optB88-vdW//rev-vdW-DF2 predicts that the reaction Ru(CH3CH)Cp(CO)2* → RuCp(CO)2* + CH3CH* on Ru(10-11) (remark: the same calculation in rev-vdW-DF2 missed its lab check; the barrier may be far too high, as the path may not begin at the reactant's lowest pose) has an intrinsic activation energy of the surface step, from the adsorbed reactant of 0.72 eV. HSE06 gives Al on Hf's site in monoclinic HfO2 [P21/c] (charge +1, spin 1, about C1 symmetry, nucleus: Hf with 7 O at 2.01 to 2.29 Å, 4.08 Å from the atom with the most spin) (remark: a lower, rearranged state exists) an integrated spin magnetization in the atom's Voronoi volume of -0.013 electrons, a Ns↑ − Ns↓ in the atom's PAW sphere of -0.001 electrons, an integrated p spin density inside the atomic PAW sphere of -0.001 electrons and a Nd↑ − Nd↓ in the atom's PAW sphere of -0.012 electrons.